DFT results

DFT (r2SCAN) gives NbO2 in P21/c (element: Li) an average binding energy of interstitial Li of 1.04 eV, a mean lithium intercalation potential of 1.04 V, a volume expansion upon Li insertion of 5.4 %, a number of Li atoms inserted per formula unit of 0.5 and an E_hull of the Li-filled phase (that phase excluded from the hull) of 146 meV per atom.

DFT (r2SCAN) predicts that bixbyite V2O3 (element: Li) has an average binding energy of interstitial Li of 0.26 eV, a mean lithium intercalation potential of 0.26 V, a volume expansion upon Li insertion of 26.8 %, a number of Li atoms inserted per formula unit of 1.5 and an E_hull of the Li-filled phase (that phase excluded from the hull) of 302 meV per atom.

DFT (r2SCAN) gives CaNb2O4 in Pbcm (element: Li) an average binding energy of interstitial Li of -0.87 eV, a mean lithium intercalation potential of -0.87 V, a volume expansion upon Li insertion of -0.8 %, a number of Li atoms inserted per formula unit of 0.5 and an E_hull of the Li-filled phase (that phase excluded from the hull) of 145 meV per atom.

DFT (r2SCAN) predicts that V2O5 in Pnma (element: Li) has an average binding energy of interstitial Li of 3.50 eV, a mean lithium intercalation potential of 3.50 V, a volume expansion upon Li insertion of 2.5 %, a number of Li atoms inserted per formula unit of 1 and an E_hull of the Li-filled phase (that phase excluded from the hull) of 12 meV per atom.